Calculated properties

compound  case  method  remark  result
amorphous InGaZnO_x (In/Ga/Zn molar ratio 3/1/1)  Ga atom (neighbours O at 1.88, 1.99, 2.03 and 2.06 Å; H at 1.58 Å; nearest metal Zn at 2.92 Å; 1.58 Å from the defect) at an O vacancy holding one H (charge +1; as H on metal; the missing O was bonded to 1 In and 2 Ga; nearest metals Ga at 1.9 Å, Ga at 2.2 Å, In at 2.8 Å, In at 3.4 Å and In at 3.5 Å)  LAK ΔSCF on r²SCAN geometries  not checked against measurements; a learned potential made the glass; without the cell's charged background, about 0.2 eV higher per unit of positive charge  gallium 2p core-level binding energy minus its mean value in the film without defects -0.32 eV
4-atom In cluster on bare β-Si3N4(0001)  minimum-energy configuration found, non-reacted with the surface  r²SCAN+rVV10  this method missed its lab check; the surface is metastable, as it has a lower form  Eb/n relative to isolated adatoms (positive = attractive) 0.20 eV; binding energy of one atom to the rest of the adsorbed cluster, relative to an isolated adatom (positive if bound) 0.59 eV; cluster binding energy per atom with respect to atoms in vacuum (> 0 if bound) 3.30 eV; dissociation energy into adsorbed 2-atom and 2-atom clusters -0.51 eV
SiMe3(NMe2) adsorbed on Cu(100), with half a layer of Cl in fourfold hollows (c(2×2))  non-dissociative adsorption, θ = 0.99 nm⁻²  r²SCAN+rVV10  -  closest nonbonded contact between adsorbate N and surface Cl 3.15 Å
free-standing (001) slab of polar orthorhombic (Pca21) ZrO2 with 6 cation layers  polar c axis, 1 HCl adsorbed on each surface per 27 Å² cell, surfaces labeled by the as-cut polarization  r²SCAN+rVV10  not checked against measurements; the film left that phase as it relaxed, and what it became depends on the search; rough, as the bare film leaves this phase  adsorption energy per HCl relative to the bare film (negative if favorable) -2.137 eV
gas-phase protonolysis CpNi(NO) + HCl → NiCl(NO) + CpH  -  r²SCAN-D4//ωB97X-D3(BJ)  the same calculation in ωB97M-V missed its lab check on transition metals' reaction enthalpies; spin-contaminated  298 K reaction enthalpy 62.3 kJ mol⁻¹
InP(110) (clean surface)  reaction Zn(C2H5)2(g) → ZnC2H5* + C2H5* (dissociative adsorption; ZnC2H5 goes to the P atom and C2H5 to the In atom) at two top atoms that face each other across a trough (bare In and bare P), 1.47 nm² surface cell  r²SCAN+rVV10  charges from the smooth valence density  Bader net charge of the atoms supplied by the gas, at the transition state 0.02 e; combined Bader charge of the gas-phase-derived atoms in the adsorbed product state 0.02 e
hydroxylated α-Al2O3(0001) (15.3 bridging OH/nm²)  band of the O-H stretch of hydrogen-bonded OH bonded to two Al and Zn (the higher in wavenumber of 2 such; one mode per cell) at the reacting site after the step O-SiMe3* + ZnEt2 → O-ZnEt* + SiMe3Et (earlier: SiMe3(NMe2) binds at O-H and loses NMe2 as HNMe2), 1.4 nm² supercell  PBEsol  not checked against measurements; another conformer than in r2SCAN+rVV10; the product may have lower forms; rough, from few k-points  infrared band strength per cell, summed over the two in-plane axes 820 km/mol
AlH(CH3)Cl adsorbed on Al-terminated Ni2Al3(10-11)  -  RPBE//rev-vdW-DF2  the same calculation in rev-vdW-DF2 missed its lab check  surface binding energy of the adsorbate, Eb (negative if bound) -1.73 eV; ΔE_form (ref. Al(s), CH4(g), HCl(g), H2(g)) -1.72 eV
breaking of the Hf-O bond by H3PO4(aq) in hafnium silicate modeled as the cluster HfF3-OSi(OH)3  3 additional explicit water molecules, 1 M etchant, pathway in which the metal first binds the incoming group  ωB97M-V/C-PCM//B3LYP-D4  this method missed its lab check; includes the metal's uptake of water; the metal may hold too few waters; forms with a further bridge, which can be much lower, were left out  first transition-state free energy referenced to the reactants at infinite separation (hafnium–oxygen bond formation, 25 °C) -89.1 kJ mol⁻¹; Gibbs energy change at 25 °C from the separated reactants to the first intermediate (bond uncleaved, metal bearing a new group other than water) -92.7 kJ mol⁻¹
a-HfSiO4  reaction Si-O + NH3 → Si-NH2 + H-O of one molecule with one Si-O bond, single typical bond, r = 1.59 Å, nearest neighbors 4 O for the attacked Si and 1 Si + 1 Hf for the leaving O, θ = 157° at that O, molecule alongside but not yet reacted  r²SCAN+rVV10  a learned potential made the glass; other bonds change too  separation between the Si under attack and the departing O 1.59 Å; separation between the Si under attack and the incoming molecule's N 3.84 Å; internuclear distance r from the transferred H to the N of the attacking molecule 1.02 Å; distance d(O–H) between the leaving and transferred atoms 3.09 Å
gaseous La(NEtMe)2(OH)  name: bis(ethylmethylamido)(hydroxo)lanthanum  ωB97X-D3(BJ)  -  E_ZPE 6.292 eV
an α-In2Se3-type monolayer of GaInSSe2 (Se-Ga-S-In-Se from the bottom)  the polar form is the one with its fourfold metal below, uniform polarization reversal at fixed lattice  r²SCAN+rVV10  not checked against measurements  energy barrier to reverse the polar form 599.46 meV per 5-atom cell; energy barrier for back-switching from the reversed polarization 0.53 meV per 5-atom cell
bilayer of a-SiO2 on top of a-InGaZnO4  Zn atom (bonded to 3 O at 1.86 to 2.25 Å, 1 Zn at 2.59 Å and 1 Ga at 2.79 Å; 1.7 Å from the defect's centre; 0.8 Å into the amorphous InGaZnO4 from the interface) at an O vacancy (charge 0; 2.2 Å into the amorphous InGaZnO4 from the interface) in a stack  PBEsol ΔSCF on HSE06 geometries  atoms' shifts narrowly missed their lab check; one small model of the interface  Zn 2p BE shift (reference: mean peak position inside the amorphous InGaZnO4, defect absent) 0.26 eV; initial-state contribution to the Zn 2p core-level shift relative to the mean line position inside defect-free amorphous InGaZnO4 0.76 eV; Zn 2p CLS, screening part (ref. mean line inside defect-free a-InGaZnO4) -0.50 eV
Cd adatom on free-standing 1H-WS2 monolayer with a WS_3 vacancy cut from the upper face, one W removed with three of its S neighbours  -  HSE06+rVV10 on r²SCAN+rVV10 geometries  the same calculation in r2SCAN+rVV10 missed its lab check  E_sheet + E_free atom − E_sheet+atom at the most stable site 1.10 eV; ETS (through-sheet penetration, free atom = 0) -0.63 eV; ΔE at the most stable site, relative to an adatom on the defect-free sheet -0.88 eV; energy of the penetration transition state referenced to the adatom on the pristine sheet -0.40 eV
amorphous InGaZnO_x (In/Ga/Zn molar ratio 3/1/2)  O atom (neighbours Ga at 1.90 Å (which has 4 O), Zn at 1.94 Å (4 O), Ga at 2.13 Å (5 O), Ga at 2.30 Å (4 O); 2.84 Å from the defect) at an O vacancy with one H 2.7 Å away (charge 0; as H on metal; the missing O was bonded to 1 In, 1 Ga and 2 Zn; the metals nearest to the vacant site are Ga at 1.7 Å, In at 2.0 Å, Zn at 2.8 Å, Zn at 3.0 Å and Zn at 3.0 Å)  r2SCAN  a learned potential made the glass; it may ionize in a larger cell; this form is never the stable one in HSE06  local s spin magnetization inside the PAW sphere 0.004 electrons; l = 1 projected spin population in the atom's PAW augmentation sphere 0.056 electrons
gas-phase ligand-exchange TS for GaH2(C2H5) + SiH4 → GaH3 + SiH3CH2CH3  on the singlet surface  ωB97X-D3(BJ)  -  interatomic distance R(Si-C) of the incipient bond 2.28 Å; Si–C Mayer bond order (forming bond) 0.53